We ran DFT (r2SCAN) on V3Ru4Si (R-3m, rhombohedral) and found that its magnetic moment is 0.2 μB/atom.
We ran derived from the RPA on the volume (on r²SCAN's orbitals) on monoclinic strontium monoaluminate and found that its density by the RPA is 3.54 g/cm³.
When V3C (Cmcm) is calculated with DFT (r2SCAN), the magnetic moment is 0.0 μB/atom.
We ran hybrid DFT (HSE06) on Mn3Ga2O8 (C2/m, monoclinic) and found that its calculated band gap is 2.5 eV.
We ran the RPA on a reaction (on r²SCAN's orbitals) on Zr6CoAl2 (P-62m) (reaction: uptake_H2) and found that its energy given off on taking up H2 by the RPA is 1.61 eV per molecule.
When Li3FeSiO5 (Pna21) is calculated with derived from the RPA on the spins' coupling (on r²SCAN+U's orbitals), the lead of the best antiparallel order over parallel spins by the RPA is 170 meV per magnetic atom.
We ran r²SCAN+U on HfVI6 (P-31m, trigonal) and found that its largest atomic moment is 2.62 μB, its magnetisation is 0.00 T and its lead of parallel spins over the best other order is -16 meV per magnetic atom.
When NiTiTeO6 (P42nm, tetragonal) is calculated with r²SCAN+U, the largest atomic moment is 1.71 μB, the magnetisation is 0.00 T and the lead of parallel spins over the best other order is -5 meV per magnetic atom.
We ran DFT (r2SCAN) on the (001) surface of CaFe6Ga6 (Immm) and found that its surface energy is 1.5 J/m2.
We ran r²SCAN+rVV10 on Y2SiS (R-3m, rhombohedral) and found that its formation energy is -1.6 eV/atom.
When CsCl-type FeCo (double counting: fixed, bands: r2scan, kelvin: 600) is calculated with r²SCAN+DMFT at 600 K with a fixed double counting, paramagnetic, the paramagnet's gap by DMFT is 0.0 eV, the paramagnet's largest lasting local moment along one axis by DMFT is 2.37 μB and the largest instantaneous local moment along one axis by DMFT is 2.65 μB. In the lab, FeCo (phase not stated) shows a band gap of 0 eV (metallic, no gap).
When K2NiF4-type Ba2RuO4 (I4/mmm) is calculated with r²SCAN+DMFT at 600 K, the magnetic ions' share of the states at the poorer edge of that gap is 0.00 %.